When Y₃RuIr₂In₂Sn [Amm2, no. 38] is calculated with r2SCAN, the states at Fermi level with spin-orbit coupling is 0.67 per eV per atom. When DyMgSn [I4/mmm, no. 139] is calculated with r2SCAN, the states at Fermi level with spin-orbit coupling is 0.33 per eV per atom.